Calculated properties

methylated amorphous SiO2 (a model of SiOCH), with 2.8 Si-CH3 and 1.4 OH per nm², inhibitor layer of phenol (bound by phenol → C6H5O* + H*, opening a bond of the surface), 1.45 nm² cell by optB88-vdW//r2SCAN+rVV10 (remark: r2SCAN+rVV10 missed its lab check on layers' densities and losses; one patch of a glass that a learned potential made; the slab may have a lower form; this layer may not form) -> reaction energy per molecule for raising the grafting density from 0 to 0.7 nm⁻² -1.07 eV, reaction energy per molecule for raising the grafting density from 0.7 to 1.4 nm⁻² -0.90 eV, reaction energy per molecule for raising the grafting density from 1.4 to 2.1 nm⁻² -1.22 eV, reaction energy per molecule for raising the grafting density from 2.1 to 2.8 nm⁻² -0.66 eV, reaction energy per molecule for raising the grafting density from 2.8 to 3.4 nm⁻² -0.94 eV
TaSi2 (P6222), Ta vacancy by RPBE + dilute-defect thermodynamics (remark: the same calculation in r2SCAN missed its lab check on diffusion in compounds) -> apparent defect formation energy at 300 °C, stoichiometric composition 1.77 eV, effective formation energy at 300 °C with 0.2 at.% excess Si 0.00 eV, effective formation energy at 300 °C with 0.2 at.% excess Ta 3.83 eV
the reaction MoO2I2* → MoOI2* + O* on Si-terminated hexagonal MoSi2(10-11) by optB88-vdW//rev-vdW-DF2 (remark: this method puts whole depositions too far uphill) -> reaction energy with each species adsorbed separately -0.63 eV
fluorinated monoclinic HfO2(-111) surface at a F coverage of 18.3 nm⁻², ligand transfer F* + AlCl(CH3)2 → Cl* + AlF(CH3)2, which hands Cl to a top Hf atom (originally bonded to 5 F and 3 O; already with 1 Cl in place of as many F), surface unit cell of 1.31 nm² by RPBE//r2SCAN+rVV10 (remark: r2SCAN+rVV10 missed its lab check on barriers; a lower path may exist; the starting surface has a lower form; the surface is metastable, as it has a lower form) -> intrinsic activation energy (relative to the adsorbed reactant) 1.05 eV, E_TS relative to the separated reactants 1.02 eV, reverse activation barrier relative to the adsorbed products 0.25 eV
SiC (F-43m), recoiling C atom, bonded to 4 Si, 184-atom cell at 0 K, kicked about 3° off [-1-1-1], 3° from pointing at a bonded neighbour, on a line that passes 0.1 Å from the Si atom 1.9 Å ahead, one trajectory after a recoil of 46.9 eV by r²SCAN (remark: not checked against measurements) -> stored energy of the relaxed damage 14.46 eV
InGaZnO4 (P2/m), N on O's site next to a vacancy of O, Ga and Zn ordered in rows, charge 0, spin 1/2, on the O site with 2 Ga and 2 Zn at a mean 1.99 Å and the O site with 2 Ga and 2 Zn at a mean 2.03 Å, about C1 symmetry by HSE (remark: this charge is never the stable one) -> N↑ − N↓ summed over all Ga atoms 0.33 electrons, N↑ − N↓ summed over all In atoms 0.02 electrons, N↑ − N↓ summed over all N atoms 0.06 electrons, N↑ − N↓ summed over all O atoms 0.35 electrons, N↑ − N↓ summed over all Zn atoms 0.24 electrons
Mo2N (dimolybdenum nitride) (I41/amd, tetragonal), silicon interstitial migration by PBEsol on r2SCAN geometries (remark: not checked against measurements; the host's order may not be its lowest; the perfect host can distort, which makes this less sure; a lower, rearranged form of the interstitial may be missing; a lower, disordered structure isn't counted) -> migration energy in the (001) plane 1.72 eV, activation energy for migration in three dimensions 2.16 eV, highest saddle-point energy along the Si diffusion path relative to bulk Si 5.08 eV
the aqueous cleavage of the Si-O bond of Si(OSiH3)3-OSiH3 (a cluster model of SiO2) by OH⁻, 3 further explicit waters, etchant at 1 mol/L, associative path by LC-ωPBE-D3(BJ)/SMD//B3LYP-D4 (remark: this method missed its lab check) -> G_rel of the reactant complex (RC) at 25 °C, with the infinitely separated reactants set to zero 45.1 kJ/mol, G(TS1) − G(separated reactants) for Si–O formation at 25 °C 62.9 kJ/mol, ΔG(INT) vs. separated reactants (adduct, 25 °C) 9.2 kJ/mol, ΔG of TS2 vs. separated reactants (Si–O cleavage, 25 °C) 37.2 kJ/mol, relative Gibbs energy of the post-reaction complex (25 °C, separated reactants as zero) -6.4 kJ/mol
coincidence interface of B20 CoSi(001) with Ti-terminated TiN(111), domain-matched at 6:15 surface unit cells, 0° twist, TiN carrying strains of 1.5% and -2.4% by r²SCAN (remark: an idealized interface; the interface was relaxed in a higher electronic state) -> minimum interfacial Co-N distance 3.25 Å, minimum interfacial Co-Ti distance 2.31 Å, minimum interfacial Si-N distance 3.25 Å, minimum interfacial Si-Ti distance 2.39 Å
amorphous indium gallium zinc oxide with an atomic ratio of In:Ga:Zn = 5:1:6, Zn atom (bonded to 5 O at 1.98 to 2.43 Å), quenched structure 2, no defects by r2SCAN with semicore states (remark: such values missed their lab check; a learned potential made the glass) -> QCC C_Q for Zn-67 -16.7 MHz
Si (elemental silicon) (Fd-3m, cubic), cleavage along a (100) plane doped with In at Si sites, In areal density 1.69 nm⁻², i.e. 1 per 4 in-plane primitive cells, uncharged cell, interlayer spacing 1.36 Å at the cut by PBEsol on rescaled r2SCAN geometries (remark: not checked against measurements; may be of another magnetic state) -> rigid ΔW_sep per In atom (doped minus pure crystal) -1.89 eV, ideal cleavage strength (rigid separation, estimated at the opening where the r2SCAN stress peaks) 26.7 GPa, relative shift of the maximum traction from the pure-crystal value, estimated at the opening of maximum traction in r2SCAN -11.3 %
amorphous In-Ga-Zn oxide (In:Ga:Zn = 3:1:1), In atom (bonded to 5 O; 3.69 Å from the defect) at an O vacancy holding one H (charge -1; as H on metal; the missing O was bonded to 2 In and 1 Zn; nearest metals Ga at 1.1 Å, Zn at 1.8 Å, Zn at 2.0 Å, In at 3.3 Å and Zn at 3.4 Å) by r²SCAN (remark: such values missed their lab check, which had only other elements; a learned potential made the glass; it may ionize in a larger cell; metals trap two of the electrons, and in HSE06 such forms are almost never as stable as charge +1) -> ¹¹⁵In quadrupolar coupling constant C_Q -285 MHz, asymmetry parameter of the nuclear quadrupole interaction 0.53
SrHfO3 (perovskite, 8 f.u. cell, 1 Ta in place of Hf, 1 N in place of O), energetically preferred among sampled configurations, mechanically free, P1 structure by r2SCAN+rVV10 (remark: not checked against measurements) -> ECoN(Hf) 6, maximum displacement of hafnium atoms from their ideal sites 0.02 Å, average bond length d_av of Ta 2.010 Å, d_min of Ta bonds 1.891 Å, ECoN(Ta) 5.7, maximum displacement of tantalum atoms from their ideal sites 0.12 Å
the reaction CHCHCH* → CHCHC* + H* on Rh(211) by RPBE//rev-vdW-DF2 -> reaction barrier measured from the adsorbed reactant 0.17 eV
zinc-blende BP (F-43m), Cr on B's site, charge +1, 2 unpaired electrons by GGA-PBEsol (remark: from a small supercell, whose images affect the defect strongly) -> direction-independent on-site spring constant k of chromium 18.8 eV/Å²
non-crystalline Ga-Zn oxide of metal composition Ga:Zn = 5:1, O atom (bonded to 2 Ga and 1 Zn; 3.64 Å from the defect) at an O vacancy (charge 0; the missing O was bonded to 2 Ga and 1 Zn; nearest metals Ga at 1.6 Å, Ga at 1.8 Å, Zn at 2.5 Å, Ga at 3.0 Å and Ga at 3.3 Å) by r²SCAN (remark: not checked against measurements; a learned potential made the glass; with the core hole its sign may differ) -> O 1s binding energy shift in the initial-state approximation, relative to the O mean in the pristine film -0.14 eV, O 1s binding energy shift in the initial-state approximation, relative to the same atom without the defect 0.15 eV
dissociative attachment of a free electron to TaO2 (gas phase, products TaO⁻ and O) by ωB97M-V//ωB97X-D3(BJ) (remark: not checked against measurements) -> thermochemical threshold at 0 K 5.72 eV
CH3C(C)C(CH)CH3(a) → CH3C(C)CCH3(a) + CH(a) on the ruthenium (0001) surface by rev-vdW-DF2 (remark: this method missed its lab check) -> reaction barrier measured from the adsorbed reactant 0.79 eV
Ru monomer on Cu(111) with a quarter of the first-layer atoms replaced by Zn by GGA-PBEsol (remark: not checked against measurements; the added element's arrangement is assumed) -> adatom migration barrier for hopping in the most favorable direction 0.189 eV
the reaction Ir(CH2CHCH2)* → Ir(CH2CHCH)* + H* on Ir(211) by optB88-vdW//rev-vdW-DF2 (remark: this method puts whole depositions too far uphill) -> reaction energy with each species adsorbed separately -0.26 eV
monoclinic HfO2(001) sandwiched between Ti3AlC(001) electrodes, Al atom (bonded to 8 Ti at 2.79 to 3.01 Å and 1 Hf at 3.12 Å; in the electrode's outer plane) in a stack by r2SCAN ΔSCF (remark: atoms' shifts narrowly missed their lab check; one small model of the interface; the stack's own moments are left out; the frozen core made Al's shifts 12% off in test molecules) -> Al 2p core-level shift relative to the mean binding energy inside the electrode -0.03 eV
the gas-phase ion-pair formation e⁻ + Ir(C5Me5)(CO)2 → Ir(CO)2⁻ + C5Me5⁺ + e⁻ by B2GP-PLYP-D3(BJ)//ωB97X-D3(BJ) (remark: not checked against measurements) -> thermochemical threshold at 0 K 8.92 eV
the reaction cyclo[C(CH2CH3)(O)CCHCHCHCH]* → cyclo[C(CH2CH3)(O)CCCHCHCH]* + H* on Mo(321) by optB88-vdW//rev-vdW-DF2 (remark: the same calculation in rev-vdW-DF2 missed its lab check) -> reaction barrier measured from the adsorbed reactant 0.77 eV
amorphous In-Ga-Zn oxide (In:Ga:Zn = 2:2:1), O atom (bonded to 2 In and 1 Ga; 2.53 Å from the defect) at interstitial H (charge +1; as a hydroxyl; nearest metals Ga at 2.4 Å, In at 2.5 Å, Ga at 2.5 Å, Zn at 2.6 Å and Ga at 2.9 Å) by HSE06 on r2SCAN geometries (remark: such values missed their lab check; a learned potential made the glass) -> electric quadrupole coupling constant C_Q of the O-17 nucleus 6.06 MHz